Computed values

When Hf-site Tc in monoclinic hafnium oxide [P21/c, no. 14] (total spin moment of 0 μB in the -3 charge state and 1 μB in the -4 charge state, with a metastable structure in the -3 charge state) is calculated with r²SCAN (remark: one charge is never the lowest (negative U); a lower electronic state was found; the host also self-traps holes; such values missed their lab check), the PL FWHM (0 K, hole capture, initial charge -4) is 0.46 eV.
We ran DD-r²SCAN on Cr on Si's site in 4H-SiC [P63mc] (on the quasi-cubic site of Si, net spin 3 μB at charge -1 and 4 μB at charge -2) (remark: such values missed their lab check) and found that its PL FWHM (0 K, hole capture, initial charge -2) is 0.39 eV.
When a Nb interstitial in diamond cubic silicon [Fd-3m, no. 227] (N↑ − N↓ equivalent to 1 μB at q = 0 and 0 μB at q = -1) is calculated with HISS (remark: such values missed their lab check), the PL FWHM (0 K, hole capture, initial charge -1) is 0.12 eV.
We ran HSE06 on Si-site vanadium in beta-silicon nitride (N↑ − N↓ equivalent to 1 μB at q = 0 and 2 μB at q = -1) (remark: such values missed their lab check) and found that its PL FWHM (0 K, electron capture, initial charge 0) is 0.61 eV and its PL FWHM (0 K, hole capture, initial charge -1) is 0.60 eV.